{"compound": "monoclinic zirconia", "space_group": "#14", "system": "defect pair of a Ge-for-Zr substitution and an Y-for-Zr substitution, charge 0, spin 1/2, about C1 symmetry, nucleus: Zr with 7 O at 2.07 to 2.21 Å, 2.18 Å from the atom with the most spin", "method": "r2SCAN on HSE06 geometries", "remark": "a lower, rearranged state exists; the isotropic part lacks core polarization; in a test radical the isotropic part was over 25% off the all-electron value", "⁹¹Zr anisotropic hyperfine coupling constant b (A∥ = a + 2b) [MHz]": 0.33}